Simulation summary

[SG4] C4O3Zr8 (#12): average DOS within approximately ±0.4 eV of the Fermi level = 0.347 states/eV per atom
[DFT-HSE06] Ge4VW(110) slab (#123), 4.6 Å film: calculated band gap = 0.00 eV
[DFT-r2SCAN] HgNaSe (#12), neutral interstitial Xe, 24-atom cell (remark: doubtful: the cell, or its vacuum, may be too small for this result): maximum host-atom displacement = 2.482 angstrom
[BEEF-vdW] Nb6Mn7 (R-3m), (10-11) surface, 8.2 Å film: average DOS within approximately ±0.2 eV of the Fermi level = 1.305 states/eV per atom, spin polarization near E_F = 5.42 %, largest local magnetic moment (spin contribution) = 3.305 μB
[DFT-r2SCAN] Hg3Pd4 (#71): average volume per atom = 17.1 Å³/atom
[DFT-r2SCAN] IrMgO6Sr (#149), neutral Mg self-interstitial, 27-atom cell: maximum host-atom displacement = 0.235 angstrom
[PBE0] I6K2LaRb (#146), neutral La-on-K antisite defect (site 2 of 2), 30-atom cell: calculated widest DOS gap near the Fermi level E_F = 3.585 eV, calculated highest occupied to lowest unoccupied eigenvalue gap = 1.202 eV
[DFT-HSE06] InNTi3(100) slab (#12), 17.7 Å film (remark: doubtful: it includes the strain energy of another functional's geometry): surface energy γ = 1.71 J/m²
[DFT-r2SCAN] GeNi4SiSr2 (#11): average volume per atom = 18.7 Å³/atom
[BEEF-vdW] Ag2GaSnSr (#107): average DOS within approximately ±0.4 eV of the Fermi level = 0.436 states/eV per atom
[r2SCAN+D3(BJ)] B3Ga4P7 (#8), neutral vacant P site (site 6 of 7), 42-atom cell, from the pure elements: formation enthalpy = 2.94 eV
[DFT-PBEsol] Sc3FeIn3Ge2 (P-62m), (10-10) surface, 12.2 Å film: average DOS within approximately ±0.2 eV of the Fermi level = 0.720 states/eV per atom
[SevenNet-l3i5 (machine-learned potential)] In5N2P3 (Cm), (010) surface, 3.9 Å film: surface energy γ = 0.47 J/m²
[DFT-PBEsol] AlCo2Si2 (#164), Pd replacing Al, 1 in 6 (remark: doubtful): substitution energy = 1.72 eV
[DFT-HSE06] Ge5Pb2Se5Te2 (#44): calculated band gap = 0.57 eV
[HSEsol] BCo2Fe, thin film exposing the (010) face, about 10 Å thick: calculated band gap = 0.00 eV